First-principles data

According to r2SCAN+D3(BJ), C7H5Br2NO2 (space group P-1) (+1.5% uniaxial strain along [001]) (remark: doubtful) has a m$_{e}$* of 5.88 m_0.

At the HSE06 level, AgGaS2 (space group R-3m) (+2.25% shear strain between [11-20] and [1-100]) shows a m$_{e}$* of 0.32 m_0.

According to r2SCAN, CrBrI$_{2}$ (space group Cmcm) (remark: not the ground state) has a m$_{e}$* of 0.67 m_0.

According to PBEsol, Na$_{2}$AuGaF$_{6}$ (space group C2/m) (in the Ag$_{2}$AuGaF$_{6}$ lattice) has a m$_{e}$* of 0.81 m_0.

According to SCAN+rVV10, delafossite InAgO$_{2}$ has a m$_{e}$* of 0.31 m_0.

According to GLLB-SC, Ba$_{2}$SiSSe$_{3}$ (space group P2$_{1}$/m) has a m$_{e}$* of 0.80 m_0.

At the PBEsol level, PbZn3Te4 (space group R3m) shows a m$_{e}$* of 0.46 m_0.

According to r2SCAN, Zn$_{3}$P$_{2}$O$_{8}$ (space group P$\bar{1}$) has a m$_{e}$* of 0.43 m_0.

At the r2SCAN level, ZnBe$_{2}$S$_{3}$ (space group Cc) shows a m$_{e}$* of 0.39 m_0.

At the GAM level, barium metasilicate (space group Pm$\bar{3}$m) (in the SrSiO$_{3}$ lattice) shows a m$_{e}$* of 0.28 m_0.

At the LMBJ level, CaZnCdWO6 (space group R3) (remark: doubtful) shows a m$_{e}$* of 3.05 m_0.

At the r2SCAN+D3(BJ)-ATM level, Y$_{3}$ScO$_{6}$ (space group R3) (+1.6% axial strain along [0001] at fixed cross-section) (remark: doubtful) shows a m$_{e}$* of 1.74 m_0.

According to LDA+U, C$_{4}$Cl$_{3}$CoO$_{4}$Pb (space group R3) has a m$_{e}$* of 3.13 m_0.

According to LAK, BaAl2Hf2O8 (space group P-3) (on the lattice of BaAl2Ti2O8) has a m$_{e}$* of 0.51 m_0.

According to r2SCAN+D3(BJ), C5FeO5 (space group C2/c) (at 1 GPa) has a m$_{e}$* of 3.62 m_0.

At the HSE12s level, C$_{7}$H$_{3}$F$_{2}$As (space group P2$_{1}$/m) (at 2 gigapascals) shows a m$_{e}$* of 2.09 m_0.

According to r2SCAN, LaCsSeTe (space group R3m) has a m$_{e}$* of 0.58 m_0.

At the HSE06+D3(BJ) level, C2As2F12N2Te4 (space group P21/c) (remark: doubtful) shows a m$_{e}$* of 2.97 m_0.

At the r2SCAN+D3(BJ) level, C2H8AtN (space group C2/m) shows a m$_{e}$* of 0.69 m_0.

At the PBEsol level, monoclinic Ga2SeSTe (space group Cc) (+4.5% shear strain between [010] and [001]) (remark: doubtful) shows a m$_{e}$* of 0.34 m_0.

According to rev-vdW-DF2, H$_{5}$AsCl$_{2}$ (space group Imm2) has a m$_{e}$* of 0.44 m_0.

According to HSE06+D3, C7H4BrNS (space group #4) has a m$_{e}$* of 2.51 m_0.

At the r2SCAN+D3(BJ) level, Si$_{4}$H$_{11}$NO$_{2}$Te (space group Pmn2$_{1}$) shows a m$_{e}$* of 1.16 m_0.

At the PBEsol level, ordered Zn$_{0.5}$Mg$_{0.5}$Se (space group Cm) (ordered, space group Cm) shows a m$_{e}$* of 0.14 m_0.